Calculated properties

[DFT-HSE06] 4H-carborundum, point defect Nb(Si), 4H polytype, charge 0, spin 1/2, on the quasi-cubic site of Si, about C1 symmetry, nucleus: Si with 4 C at 1.86 to 1.91 Å, 3.03 Å from the atom with the most spin (remark: not fully relaxed; the isotropic part lacks core polarization): isotropic ²⁹Si hyperfine coupling a = -58.3 MHz, axial ²⁹Si hyperfine coupling b (A∥ = a + 2b) = -1.75 MHz